Relaxed structures from a DFT study of an extra Ar atom in amorphous Ti37Al27C36

They can include metastable forms, forms that only their symmetry keeps from distorting, and reference structures, such as a clean host or a free molecule. Many lattices were held, and may come from another functional. Learned potentials proposed many of the starting structures, and made any amorphous part.

A cell of the glass after its guest was taken out (30 Al, 40 C and 40 Ti atoms), relaxed in r2SCAN:
110
Lattice="11.2865 0.076 -0.1078 0.0751 11.1126 0.0638 -0.1044 0.0649 10.8659" pbc="T T T"
C 4.074 8.336 0.046
C 1.56 0.413 0.086
Ti 2.168 9.268 0.12
C 1.131 4.725 0.239
Ti 1.402 2.635 0.281
Ti 6.887 4.883 0.437
C 6.488 9.552 0.406
Al 3.137 6.73 0.47
Ti 9.338 1.383 0.608
Ti 6.442 0.469 0.72
Ti 10.351 4.505 0.719
C 10.035 10.584 0.712
Ti 10.691 8.559 1.034
Al 3.341 0.604 1.095
C 1.28 7.518 1.099
C 6.842 6.599 1.613
Al 7.576 8.47 1.643
Ti 4.583 9.203 1.905
C 10.394 2.88 1.963
Ti 4.928 5.548 2.019
Ti 0.653 10.89 2.037
C 8.099 1.177 2.209
Ti 1.344 5.709 2.229
Al 8.74 6.095 2.178
C 2.685 10.087 2.151
Al 3.366 3.061 2.335
Al 8.242 3.243 2.277
C 3.243 6.49 2.5
Ti 9.09 10.35 2.638
Al 0.886 2.8 3.006
Ti 1.855 8.358 3.038
C 10.98 9.231 2.969
Al 5.004 1.043 3.079
C 4.072 7.516 3.154
Al 5.756 3.493 3.468
Ti 10.002 1.556 3.584
C 0.692 0.791 3.73
Ti 6.334 7.215 3.672
Ti 10.128 4.501 3.875
Al 10.619 7.527 3.933
Ti 7.463 1.375 4.17
C 8.889 6.427 4.151
C 1.134 6.486 4.173
Al 6.156 10.076 4.231
Ti 2.704 11.123 4.155
C 8.712 3.116 4.412
C 5.677 5.342 4.481
Ti 3.52 5.91 4.529
C 8.987 10.879 4.594
Ti 11.137 10.113 4.818
Ti 4.035 8.592 5.02
Al 1.195 4.637 5.109
C 1.989 9.346 5.066
Ti 7.635 4.936 5.167
Al 0.807 1.743 5.439
C 6.217 8.395 5.353
Ti 8.275 8.424 5.538
C 4.518 10.464 5.675
C 2.671 1.371 5.85
Ti 4.763 1.317 5.915
C 10.509 8.213 5.942
Al 5.113 4.106 6.011
C 10.725 4.72 6.008
Ti 1.444 7.57 5.964
Al 9.728 6.372 6.076
Ti 9.807 2.889 6.347
C 3.573 7.045 6.305
Ti 5.701 6.753 6.487
Al 8.578 11.199 6.468
C 7.888 6.399 6.783
Ti 2.702 10.453 6.83
Al 7.114 2.623 6.94
Ti 6.008 9.675 7.015
Al 2.904 5.326 7.115
C 2.921 1.444 7.242
Al 11.164 0.482 7.351
C 8.082 9.551 7.503
Ti 10.054 9.146 7.76
Al 0.159 5.1 7.91
Al 1.371 2.742 8.106
Al 4.052 2.947 8.093
Ti 8.229 4.941 8.286
C 1.575 6.496 8.291
Al 7.503 7.727 8.271
Ti 3.614 7.72 8.379
C 5.576 8.21 8.43
Al 1.3 8.664 8.367
Al 9.054 1.301 8.605
Al 5.972 0.904 8.731
C 2.898 9.746 8.84
Al 5.345 5.139 8.942
Ti 2.725 0.746 9.3
Al 10.379 3.326 9.295
C 10.033 5.39 9.332
C 7.122 6.033 9.558
C 2.711 2.844 9.704
Ti 2.6 4.843 9.691
C 10.074 8.302 9.84
C 0.021 8.912 9.777
Ti 4.822 9.886 9.772
Al 7.28 2.846 9.938
C 7.689 0.874 9.973
Al 11.185 11.019 10.03
Ti 0.45 6.644 10.169
Ti 8.309 9.896 10.196
C 4.615 0.795 10.33
Ti 8.826 6.842 10.417
Ti 5.872 7.556 10.561
Ti 4.501 2.931 10.73
C 4.514 5.228 10.84

A cell of the glass after its guest was taken out (30 Al, 40 C and 40 Ti atoms), relaxed in r2SCAN:
110
Lattice="11.2865 0.076 -0.1078 0.0751 11.1126 0.0638 -0.1044 0.0649 10.8659" pbc="T T T"
C 4.074 8.33 0.034
C 1.561 0.411 0.085
Ti 2.168 9.266 0.114
C 1.131 4.72 0.243
Ti 1.406 2.631 0.28
Ti 6.887 4.882 0.444
C 6.486 9.547 0.399
Al 3.136 6.729 0.473
Ti 9.337 1.379 0.618
Ti 6.441 0.464 0.722
Ti 10.348 4.496 0.727
C 10.037 10.581 0.712
Ti 10.69 8.555 1.031
Al 3.341 0.602 1.096
C 1.282 7.516 1.096
C 6.849 6.603 1.606
Al 7.579 8.468 1.632
Ti 4.581 9.191 1.899
C 10.378 2.877 1.981
Ti 4.934 5.556 2.022
Ti 0.655 10.886 2.038
C 2.686 10.085 2.148
C 8.094 1.166 2.216
Ti 1.346 5.703 2.232
Al 8.746 6.095 2.174
Al 3.362 3.065 2.344
Al 8.234 3.234 2.282
C 3.246 6.49 2.503
Ti 9.085 10.339 2.636
Al 0.876 2.789 3.008
Ti 1.856 8.355 3.036
C 10.988 9.225 2.964
Al 5.002 1.052 3.076
C 4.073 7.515 3.159
Al 5.759 3.5 3.478
Ti 9.989 1.536 3.601
C 0.686 0.784 3.735
Ti 6.368 7.214 3.68
Ti 10.12 4.489 3.875
Al 10.621 7.518 3.922
C 8.871 6.441 4.141
Ti 7.454 1.367 4.176
C 1.138 6.484 4.173
Al 6.137 10.076 4.216
Ti 2.704 11.123 4.157
C 8.701 3.106 4.418
C 5.684 5.343 4.492
Ti 3.523 5.906 4.533
C 8.95 10.819 4.598
Ti 11.153 10.101 4.814
Ti 4.038 8.59 5.02
Al 1.181 4.638 5.116
C 1.994 9.343 5.065
Ti 7.638 4.93 5.179
C 6.237 8.403 5.348
Al 0.802 1.742 5.442
Ti 8.311 8.543 5.492
C 4.519 10.469 5.668
C 2.667 1.369 5.847
Ti 4.753 1.325 5.904
C 10.511 8.224 5.928
Al 5.121 4.114 6.026
C 10.698 4.742 6.005
Ti 1.443 7.569 5.965
Al 9.696 6.399 6.064
C 3.577 7.045 6.306
Al 8.534 0.111 6.407
Ti 9.813 2.891 6.355
Ti 5.71 6.763 6.49
C 7.872 6.372 6.794
Ti 2.703 10.455 6.831
Al 7.113 2.614 6.94
Ti 6.017 9.688 7.009
Al 2.901 5.327 7.118
C 2.916 1.448 7.24
Al 11.161 0.482 7.354
C 8.089 9.567 7.495
Ti 10.06 9.141 7.761
Al 0.146 5.112 7.901
Al 1.373 2.75 8.096
Al 4.052 2.947 8.094
Ti 8.226 4.927 8.296
C 1.577 6.493 8.294
Al 7.513 7.729 8.254
Ti 3.622 7.72 8.385
C 5.584 8.218 8.419
Al 1.303 8.663 8.367
Al 9.051 1.317 8.612
Al 5.974 0.906 8.733
C 2.898 9.748 8.838
Al 5.344 5.133 8.946
Ti 2.724 0.747 9.3
Al 10.391 3.331 9.298
C 10.034 5.388 9.338
C 7.12 6.026 9.556
C 2.709 2.843 9.703
Ti 2.601 4.843 9.695
C 10.074 8.301 9.839
C 0.022 8.91 9.776
Ti 4.824 9.887 9.768
C 7.69 0.874 9.979
Al 7.277 2.844 9.953
Al 11.185 11.018 10.031
Ti 0.449 6.64 10.169
Ti 8.313 9.898 10.193
C 4.614 0.794 10.33
Ti 8.824 6.838 10.411
Ti 5.876 7.556 10.551
Ti 4.501 2.928 10.733
C 4.514 5.222 10.846

A cell of the glass with one added Ar atom (30 Al, 1 Ar, 40 C and 40 Ti atoms), relaxed in r2SCAN:
111
Lattice="11.2547 -0.2421 0.0529 -0.2423 11.3193 0.2202 0.0517 0.2274 10.7646" pbc="T T T"
Ti 7.364 -0.006 0.038
C 9.175 1.567 0.543
Al 4.341 4.302 0.51
C 7.94 5.755 0.537
C 9.381 6.005 0.536
Ti 9.828 10.758 0.72
Ti 11.189 2.213 0.816
Ti 8.66 3.787 0.773
Al 3.244 1.7 0.857
Al 11.03 4.946 0.986
Ti 5.864 8.557 0.982
C 8.734 8.965 1.03
Ti 6.089 2.166 1.09
Al 1.365 10.921 1.392
Al 1.468 6.972 1.61
Al 3.089 8.852 1.68
C 5.809 10.45 1.688
C 0.043 0.719 1.947
Al 1.988 4.022 1.932
C 6.521 0.336 2.078
Ti 6.451 5.38 2.055
Ti 8.573 7.1 2.099
C 9.575 9.089 2.192
C 7.461 3.429 2.412
C 6.667 7.587 2.694
Ti 7.532 9.793 2.846
Ti 4.054 10.96 2.777
Ti 8.763 1.443 2.859
C 6.156 3.199 2.925
C 10.908 1.382 3.024
Ti 4.208 3.028 3.205
Ar 3.957 6.24 3.248
Al 10.902 7.916 3.25
Ti 1.78 1.436 3.355
Al 5.205 8.641 3.536
Al 0.195 5.559 3.615
Ti 10.23 10.533 3.699
C 9.643 6.418 3.764
C 3.984 1.118 3.938
Ti 8.862 4.444 3.905
Ti 6.364 1.057 4.074
Al 1.566 9.917 4.109
C 3.175 0.069 4.519
C 8.217 10.917 4.466
Ti 7.151 6.911 4.671
Ti 10.771 2.378 4.817
Ti 6.313 4.103 4.813
C 8.311 2.377 4.864
Al 2.239 4.203 4.939
C 1.601 2.352 5.242
C 4.212 4.036 5.18
C 8.649 9.732 5.21
C 5.29 8.027 5.37
Al 1.639 7.243 5.462
Ti 6.515 9.792 5.604
C 7.933 5.194 5.658
Ti 3.705 9.54 5.687
Ti 3.662 1.936 5.806
Al 9.521 6.457 5.791
Al 10.547 9.046 5.792
Ti 1.321 0.43 6.032
Ti 4.41 6.283 5.986
C 5.924 0.258 6.075
Ti 8.894 0.484 6.166
Al 0.005 5.007 6.246
Al 6.613 2.089 6.395
C 6.255 7.721 6.411
C 10.618 1.505 6.715
Ti 8.81 3.589 6.778
Al 4.894 3.908 7.078
Al 1.412 9.386 7.063
C 5.046 10.481 7.054
Ti 8.347 8.549 7.222
Ti 1.071 2.795 7.317
Ti 6.849 5.834 7.357
Al 2.122 5.313 7.521
C 2.767 1.348 7.598
C 11.204 0.679 7.691
C 7.973 1.782 7.712
Ti -0.067 7.421 7.764
Al 2.971 7.695 7.928
Al 3.312 10.849 8.028
C 8.468 10.409 8.18
Ti 5.565 8.483 8.359
Ti 6.495 11.301 8.407
C 7.934 4.592 8.477
C 7.319 7.434 8.733
Ti 10.559 10.101 8.705
Al 4.315 5.586 8.828
Al 4.108 2.162 8.906
Al 10.974 4.346 9.003
C 9.836 8.141 8.981
Ti 9.654 1.746 9.081
Ti 6.954 2.799 9.083
C 9.027 4 9.078
Ti 1.518 0.933 9.245
Ti 8.955 6.261 9.274
C 0.474 2.787 9.476
C 8.724 11.025 9.48
C 5.673 1.257 9.766
Al 1.446 6.566 9.844
Ti 8.053 9.083 9.867
Al 1.892 9.407 9.896
C 6.096 9.848 9.915
Al 2.126 3.85 9.95
Al 6.379 6.401 10.182
C 0.328 10.459 10.548
Al 3.857 7.485 10.595
Ti 4.376 10.91 10.634
C 8.011 2.216 10.734
Ti 10.579 8.138 10.924

A cell of the glass after its guest was taken out (30 Al, 40 C and 40 Ti atoms), relaxed in r2SCAN:
110
Lattice="11.2547 -0.2421 0.0529 -0.2423 11.3193 0.2202 0.0517 0.2274 10.7646" pbc="T T T"
Ti 7.372 -0.01 0.038
C 9.187 1.571 0.542
C 7.948 5.76 0.534
C 9.385 6.016 0.535
Al 4.335 4.373 0.586
Ti 9.835 10.76 0.716
Ti 11.199 2.23 0.825
Ti 8.671 3.79 0.766
Al 3.26 1.723 0.874
Al 11.038 4.979 0.997
Ti 5.853 8.549 0.977
C 8.733 8.973 1.03
Ti 6.1 2.171 1.086
Al 1.369 10.93 1.402
Al 3.064 8.81 1.704
C 5.796 10.456 1.655
Al 1.588 6.837 1.786
C 0.039 0.729 1.955
Al 2.008 4.079 1.975
C 6.509 0.326 2.079
Ti 6.444 5.386 2.06
Ti 8.572 7.104 2.095
C 9.563 9.096 2.197
C 7.471 3.425 2.398
C 6.657 7.571 2.681
Ti 7.469 9.764 2.845
Ti 4.093 10.92 2.811
Ti 8.764 1.441 2.857
C 6.17 3.202 2.918
C 10.905 1.389 3.033
Ti 4.224 3.084 3.195
Al 10.905 7.907 3.252
Ti 1.779 1.473 3.361
Al 5.019 8.324 3.491
Al 0.132 5.542 3.641
Ti 10.211 10.53 3.69
C 9.609 6.425 3.774
C 3.984 1.144 3.915
Ti 8.835 4.43 3.909
Ti 6.357 1.072 4.064
Al 1.555 9.947 4.104
C 8.193 10.903 4.444
C 3.18 0.098 4.511
Ti 7.117 6.871 4.649
Ti 10.767 2.38 4.832
Ti 6.292 4.124 4.804
C 8.309 2.376 4.868
Al 2.252 4.269 4.89
C 1.601 2.396 5.244
C 4.211 4.096 5.153
C 8.625 9.745 5.223
Al 1.688 7.22 5.39
C 5.265 8.025 5.372
Ti 6.471 9.768 5.554
C 7.922 5.188 5.666
Ti 3.698 9.54 5.658
Ti 3.645 1.978 5.782
Al 9.506 6.453 5.799
Al 10.538 9.041 5.779
Ti 4.393 6.267 5.936
Ti 1.339 0.443 6.031
C 5.959 0.25 6.065
Ti 8.859 0.492 6.147
Al 0.005 5.01 6.256
Al 6.593 2.098 6.395
C 6.236 7.692 6.392
C 10.616 1.477 6.724
Ti 8.793 3.593 6.777
Al 1.418 9.376 7.026
C 5.063 10.478 7.038
Al 4.887 3.916 7.069
Ti 8.339 8.57 7.212
Ti 1.076 2.796 7.323
Ti 6.841 5.836 7.357
Al 2.113 5.327 7.535
C 2.783 1.353 7.587
C 11.24 0.689 7.71
C 7.967 1.784 7.71
Ti -0.054 7.423 7.768
Al 2.978 7.698 7.927
Al 3.319 10.845 8.005
C 8.487 10.421 8.184
Ti 5.564 8.48 8.358
Ti 6.5 11.299 8.399
C 7.935 4.598 8.483
C 7.325 7.44 8.727
Ti 10.573 10.104 8.708
Al 4.313 5.57 8.837
Al 4.116 2.162 8.896
Al 10.984 4.358 9.026
C 9.855 8.146 8.989
Ti 9.664 1.754 9.085
Ti 6.96 2.799 9.083
C 9.032 4.006 9.078
Ti 1.528 0.944 9.249
Ti 8.962 6.27 9.269
C 0.486 2.803 9.485
C 8.747 11.03 9.482
C 5.677 1.259 9.761
Al 1.474 6.591 9.898
Ti 8.06 9.086 9.864
Al 1.914 9.415 9.887
C 6.099 9.848 9.909
Al 2.152 3.847 9.959
Al 6.393 6.385 10.168
Al 3.888 7.426 10.636
C 0.347 10.455 10.56
Ti 4.387 10.906 10.645
C 8.019 2.213 10.735
Ti 10.603 8.135 10.933

A cell of the glass after its guest was taken out (30 Al, 40 C and 40 Ti atoms), relaxed in r2SCAN:
110
Lattice="11.2547 -0.2421 0.0529 -0.2423 11.3193 0.2202 0.0517 0.2274 10.7646" pbc="T T T"
Ti 7.395 0.059 0.143
Ti 10.602 7.926 0.252
C 9.271 1.602 0.555
C 7.956 5.74 0.571
C 9.386 6.024 0.59
Ti 0.082 2.407 0.664
Al -0.107 5.326 0.673
Al 3.242 1.752 0.835
Al 3.901 6.463 0.832
Ti 9.886 10.793 0.759
Ti 8.776 3.835 0.973
Ti 5.727 8.639 1.092
C 8.823 9.001 1.102
Ti 6.19 2.231 1.236
Al 1.4 10.966 1.411
Al 2.982 8.788 1.596
Al 2.174 4.136 1.752
C 5.842 10.557 1.768
C 0.12 0.752 1.998
Ti 6.285 5.422 2.053
Ti 8.483 7.146 2.117
C 6.617 0.398 2.228
Al 1.431 6.767 2.21
C 9.625 9.089 2.291
C 7.483 3.43 2.457
C 6.604 7.667 2.719
Ti 4.088 10.955 2.835
Al 11.02 3.711 2.911
Ti 7.533 9.799 2.857
Ti 8.793 1.423 2.962
C 10.92 1.424 3.059
Ti 4.209 3.067 3.115
C 6.245 3.365 3.147
Ti 1.784 1.48 3.391
Al 3.698 5.689 3.524
Al 10.689 7.754 3.517
Al 4.806 8.046 3.515
Ti 10.286 10.533 3.75
C 3.985 1.196 3.926
C 9.183 6.491 3.914
Ti 8.639 4.39 4.012
Al 1.675 9.877 4.071
Ti 6.323 1.293 4.193
C 3.163 0.138 4.499
C 8.303 10.865 4.505
Al 1.907 4.069 4.731
Ti 7.082 6.933 4.669
C 8.57 2.347 4.881
Ti 10.758 2.222 5.018
C 3.86 4.266 5.006
Ti 5.89 4.346 5.015
Al 1.573 7.118 5.101
C 1.567 2.203 5.337
C 5.342 8.267 5.389
C 8.769 9.804 5.359
Ti 3.931 9.829 5.628
Ti 6.61 9.878 5.626
C 7.678 5.168 5.73
Ti 3.598 2.071 5.776
Al 9.361 6.428 5.883
Al 10.822 9.061 5.915
Al 11.144 4.733 6.127
Ti 4.271 6.675 6.051
Ti 1.547 0.236 6.178
C 6.028 0.331 6.164
Ti 8.718 0.628 6.202
C 6.27 7.825 6.419
Al 6.177 2.285 6.693
Ti 8.538 3.569 6.739
C 10.618 1.304 6.869
C 5.173 10.539 7.145
Al 4.273 4.257 7.239
Al 2.147 8.643 7.194
Ti 1.175 2.79 7.324
Ti 8.434 8.643 7.279
Al 1.991 5.679 7.445
Ti 6.725 5.931 7.434
C 2.871 1.288 7.624
C 7.823 1.868 7.743
C 0.151 0.893 7.75
Ti 11.109 7.184 7.819
Al 3.398 10.796 8.092
Ti 6.776 0.06 8.291
Ti 5.585 8.653 8.328
C 8.493 10.47 8.288
C 7.894 4.673 8.497
C 7.304 7.529 8.779
Ti 10.578 10.119 8.784
Al 4.181 2.113 8.908
Al 10.991 4.431 8.872
Al 4.067 6.421 8.873
Ti 9.671 1.806 9.029
C 9.045 4.086 8.97
C 9.875 8.184 9.077
Ti 1.564 0.978 9.302
Ti 6.952 2.888 9.262
Ti 8.928 6.317 9.323
C 0.517 2.882 9.382
C 8.773 11.086 9.564
Al 2.182 3.962 9.824
C 5.725 1.309 9.915
Al 1.639 6.769 9.886
Al 1.983 9.451 9.901
Ti 8.045 9.129 9.97
C 6.098 9.892 10.018
Al 6.386 6.491 10.231
C 0.388 10.47 10.56
Ti 4.398 11.004 10.719
C 8.136 2.312 10.772
Al 4.692 4.311 10.769

A cell of the glass with one added Ar atom (30 Al, 1 Ar, 40 C and 40 Ti atoms), relaxed in r2SCAN:
111
Lattice="11.3664 -0.0949 0.0507 -0.0929 10.8277 -0.1301 0.0489 -0.1298 11.0507" pbc="T T T"
Al 2.815 7.459 -0.065
Al 8.57 9.354 0.128
Al 6.351 0.488 0.25
C 10.312 1.602 0.325
Al 2.122 2.218 0.471
Ti 6.988 3.811 1.047
Al 4.833 8.871 1.05
C 5.52 2.185 1.074
Al 8.655 1.286 1.518
Al 9.704 5.164 1.532
Ti 0.707 6.721 1.578
Ti 7.135 6.823 1.576
Ti 11.058 -0.079 1.816
C 5.514 5.177 1.768
C 0.184 8.824 1.885
Ti 4.338 0.59 1.973
Ti 11.049 2.766 1.982
Ti 4.314 3.467 2.144
Ti 2.292 9.045 2.181
Ti 6.947 9.931 2.338
Ti 4.031 6.546 2.421
Al 1.946 4.474 2.523
C 5.896 8.187 2.582
Ti 9.596 8.292 2.609
C 9.096 10.411 2.551
C 11.327 4.813 2.727
Al 2.127 1.653 2.864
Al 6.414 2.12 3.121
C 1.938 7.095 3.169
C 0.194 1.397 3.294
Al 8.644 3.328 3.36
C 2.911 10.679 3.397
C 5.779 0.335 3.488
Ti 6.143 5.005 3.699
Al 8.69 5.987 3.749
C 10.363 4.353 3.783
C 8.517 9.841 3.793
Al 0.491 8.457 3.966
Ti 4.623 9.477 4.002
C 5.076 3.319 4.194
Ti 9.71 0.849 4.389
Ti 0.668 5.951 4.445
C 4.67 6.427 4.378
C 10.18 7.245 4.447
C 2.507 9.67 4.397
Ti 6.955 7.851 4.479
Ti 0.662 3.071 4.577
Ti 4.229 1.45 4.652
Ti 1.047 0.205 4.774
C 8.076 2.134 4.841
Ti 3.35 4.435 4.901
Ti 2.909 7.559 4.966
Ti 6.968 0.036 5.235
C 4.968 7.654 5.165
C 10.644 4.407 5.297
C 7.468 5.627 5.543
Ti 9.533 9.014 5.547
C 2.11 1.68 5.751
Ti 6.614 3.353 5.75
C 4.896 10.681 5.9
C 2.056 5.92 5.988
C 10.775 -0.03 6.088
C 8.086 1.548 6.18
C 2.033 3.038 6.207
Ti 9.705 6.087 6.154
C 7.4 8.985 6.191
Ti 5.329 5.918 6.325
Ti 9.376 3.211 6.504
C 3.261 5.579 6.644
Ti 3.105 -0.063 6.809
Ti 5.352 8.829 6.811
C 7.877 4.88 6.862
Al 0.824 7.505 6.875
Ti 0.372 1.761 7.117
Ti 0.688 4.646 7.088
Al 5.393 1.505 7.18
Al 9.249 0.331 7.253
Ti 7.593 7.152 7.263
C 8.264 9.325 7.344
Al 0.331 9.973 7.398
Ti 3.278 3.386 7.919
C 10.88 6.304 7.883
C 10.556 3.218 8.154
C 5.729 6.773 8.184
C 3.852 1.345 8.432
Ti 9.814 8.157 8.546
Ti 3.638 6.055 8.631
Al 2.539 8.732 8.607
Ti 6.418 4.672 8.708
Ti 9.432 5.013 8.764
C 1.851 4.678 8.935
Al 7.218 9.58 9.031
Al 2.015 1.003 9.118
Ar 8.001 1.577 9.061
Al 4.661 10.576 9.091
Ti 0.707 6.286 9.528
C 4.5 4.258 9.585
Al 5.052 8.084 9.566
Ti 0.454 3.407 9.723
Al 7.514 7.084 9.847
Al 10.802 0.104 9.978
C 7.838 4.088 10.129
Ti 4.599 2.29 10.264
C 10.648 4.934 10.71
C 7.317 5.328 10.69
Al 9.436 3.177 10.831
Al 2.764 4.536 10.802
Al 0.466 8.759 10.846
Al 2.757 10.22 10.931
Al 5.208 5.626 10.957
Al 9.873 6.873 10.954

A cell of the glass after its guest was taken out (30 Al, 40 C and 40 Ti atoms), relaxed in r2SCAN:
110
Lattice="11.3664 -0.0949 0.0507 -0.0929 10.8277 -0.1301 0.0489 -0.1298 11.0507" pbc="T T T"
Al 2.828 7.485 -0.074
Al 2.577 10.398 -0.078
Al 8.323 9.199 0.092
C 10.313 1.605 0.239
Al 6.498 0.636 0.295
Al 2.187 2.276 0.475
Ti 7.053 3.759 1.014
C 5.548 2.233 1.102
Al 4.821 8.898 1.076
Al 9.658 4.876 1.269
Al 8.729 1.309 1.514
Ti 0.627 6.679 1.582
Ti 7.142 6.896 1.557
C 5.597 5.205 1.693
Ti 11.084 -0.112 1.848
Ti 4.37 0.586 1.932
C 0.141 8.776 1.898
Ti 11.047 2.705 1.967
Ti 4.32 3.506 2.11
Ti 2.274 9.037 2.19
Ti 3.995 6.533 2.396
Ti 6.975 9.947 2.365
Al 1.915 4.476 2.519
C 5.917 8.184 2.596
C 9.114 10.453 2.597
C 11.251 4.756 2.747
Ti 9.579 8.356 2.671
Al 2.139 1.612 2.855
Al 6.397 2.14 3.099
C 1.907 7.062 3.164
C 0.22 1.386 3.328
Al 8.634 3.312 3.372
C 2.929 10.691 3.418
C 5.781 0.354 3.485
Al 8.775 5.949 3.636
Ti 6.143 5.06 3.667
C 8.525 9.89 3.844
C 10.328 4.333 3.855
Al 0.479 8.468 3.997
Ti 4.644 9.46 3.97
C 5.071 3.345 4.172
Ti 9.731 0.874 4.432
C 4.65 6.446 4.363
C 10.158 7.254 4.449
C 2.509 9.649 4.362
Ti 0.652 5.943 4.459
Ti 7.034 7.845 4.51
Ti 0.7 3.078 4.585
Ti 4.229 1.443 4.675
Ti 1.059 0.192 4.853
C 8.092 2.143 4.889
Ti 3.369 4.478 4.88
Ti 2.912 7.552 4.962
Ti 6.97 0.061 5.229
C 4.992 7.68 5.156
C 10.645 4.381 5.353
C 7.461 5.682 5.477
Ti 9.581 9.092 5.631
Ti 6.599 3.379 5.704
C 2.13 1.696 5.81
C 2.041 5.923 6.034
C 4.987 -0.083 6.058
Ti 9.671 6.074 6.139
C 10.725 0.092 6.237
C 2.053 3.077 6.211
C 7.429 9.029 6.223
C 7.965 1.604 6.265
Ti 5.346 5.961 6.328
Ti 9.299 3.235 6.581
C 3.283 5.616 6.637
C 7.814 4.906 6.795
Ti 5.396 8.897 6.819
Al 0.751 7.527 6.861
Ti 3.163 0.095 6.964
Ti 0.389 1.806 7.142
Ti 0.609 4.657 7.137
Ti 7.598 7.163 7.228
Al 9.15 0.476 7.431
Al 5.625 1.482 7.359
C 8.275 9.286 7.404
Al 0.315 10.018 7.506
Ti 3.245 3.398 7.93
C 10.831 6.29 7.897
C 5.793 6.84 8.218
C 10.463 3.151 8.284
C 3.894 1.373 8.508
Ti 6.408 4.482 8.566
Ti 3.661 6.09 8.625
Ti 9.805 8.146 8.561
Al 2.574 8.757 8.599
Ti 9.403 5.01 8.908
C 1.801 4.662 8.956
Al 7.426 10.241 8.997
Al 1.989 1.069 9.191
Al 4.663 10.594 9.237
C 4.504 4.305 9.532
Ti 0.719 6.321 9.516
Al 5.159 8.119 9.614
Al 9.087 2.177 9.714
Al 7.5 6.915 9.775
Ti 0.318 3.45 9.893
Al 10.588 -0.109 10.045
C 7.777 3.674 9.971
Ti 4.755 2.374 10.208
C 7.528 5.038 10.408
C 10.772 5.105 10.72
Al 2.798 4.577 10.779
Al 5.317 5.603 10.875
Al 0.468 8.734 10.882
Al 9.845 6.9 11.004

A cell of the glass after its guest was taken out (30 Al, 40 C and 40 Ti atoms), relaxed in r2SCAN:
110
Lattice="11.3664 -0.0949 0.0507 -0.0929 10.8277 -0.1301 0.0489 -0.1298 11.0507" pbc="T T T"
Al 2.495 10.403 -0.066
Al 9.788 7.047 0
Al 2.791 7.47 -0.037
Al 6.641 0.883 0.123
Al 8.505 9.31 0.085
C 10.281 1.667 0.203
Al 2.139 2.313 0.49
Al 9.23 4.648 0.712
Ti 6.875 3.733 0.911
Al 4.836 8.879 1.06
C 5.462 2.21 1.175
Ti 7.144 6.914 1.501
Al 8.761 1.469 1.55
Ti 0.503 6.657 1.647
C 5.582 5.204 1.715
Ti 11.136 0.011 1.777
Ti 4.375 0.574 1.863
Ti 11.056 2.855 1.947
C 0.205 8.883 1.96
Ti 4.263 3.496 2.181
Ti 2.293 8.992 2.199
Ti 6.989 9.983 2.311
Ti 4.147 6.583 2.43
C 9.123 10.572 2.512
Al 2.011 4.689 2.593
C 5.944 8.212 2.59
Ti 9.628 8.499 2.624
Al 2.172 1.611 2.844
C 0.028 4.801 2.874
Al 6.373 2.146 3.082
C 1.929 6.973 3.127
C 0.241 1.475 3.286
Al 9.015 5.988 3.294
C 5.781 0.349 3.449
C 2.913 10.684 3.439
Al 8.583 3.371 3.461
Ti 6.236 5.024 3.685
C 8.558 10.002 3.765
C 10.353 4.324 3.897
Al 0.515 8.474 4.05
Ti 4.633 9.476 3.971
C 5.096 3.334 4.191
Ti 9.759 0.955 4.348
C 2.458 9.596 4.324
C 4.769 6.451 4.412
C 10.144 7.288 4.412
Ti 0.646 5.953 4.536
Ti 6.997 7.672 4.5
Ti 0.784 3.14 4.559
Ti 4.217 1.441 4.656
Ti 1.053 0.239 4.823
Ti 3.435 4.472 4.939
Ti 2.922 7.527 4.922
C 8.09 2.103 5.01
Ti 6.991 0.058 5.197
C 4.991 7.682 5.212
C 10.636 4.322 5.406
Ti 9.543 9.136 5.535
Ti 6.608 3.415 5.734
C 7.373 5.637 5.672
C 2.095 1.692 5.81
C 4.992 -0.068 6.024
C 2.063 5.912 6.063
Ti 9.635 6.031 6.075
C 7.429 9.006 6.133
C 10.672 0.162 6.176
C 2.094 3.056 6.242
C 7.785 1.614 6.419
Ti 5.325 5.945 6.425
Ti 9.261 3.192 6.657
C 3.289 5.613 6.684
Ti 5.408 8.911 6.798
Ti 3.164 0.106 6.948
C 7.884 4.88 6.927
Al 0.788 7.522 6.854
Ti 0.352 1.81 7.191
Ti 0.627 4.628 7.152
Ti 7.601 7.199 7.248
Al 5.675 1.453 7.325
C 8.309 9.26 7.317
Al 9.1 0.408 7.446
Al 0.329 10.017 7.378
Ti 3.347 3.441 7.929
C 10.838 6.315 7.863
C 5.784 6.912 8.236
C 10.388 3.212 8.355
C 3.956 1.383 8.482
Ti 9.852 8.163 8.569
Al 2.524 8.785 8.638
Ti 3.664 6.099 8.682
Ti 6.627 4.199 8.899
Ti 9.437 5.133 8.851
C 1.825 4.659 8.963
Al 7.349 9.875 8.982
Al 2.049 1.117 9.18
Al 4.591 10.591 9.293
C 4.588 4.334 9.538
Ti 0.72 6.321 9.528
Al 8.993 2.124 9.648
Al 5.094 8.135 9.627
C 6.966 2.381 9.835
Al 7.52 7.014 9.793
Ti 0.273 3.461 9.924
Al 10.738 0.023 9.954
Ti 4.828 2.371 10.232
C 7.589 5.196 10.607
Al 2.841 4.545 10.761
C 10.807 5.144 10.763
Al 5.355 5.655 10.895
Al 0.424 8.732 10.913
